{"compound": "Bi2GeO4(SO4)", "space_group": "I-4", "method": "DFT-HSE06", "computed band gap [eV]": 4.16}
{"compound": "Ti9W2O24", "space_group": "C2", "method": "DFT-HSE06", "computed band gap [eV]": 2.44}
{"compound": "ScIn3O6", "space_group": "Ia-3", "method": "DFT-HSE06", "computed band gap [eV]": 3.50}
{"compound": "Ca4LiNaRb2I12", "space_group": "P21/c", "method": "DFT-HSE06", "computed band gap [eV]": 4.91}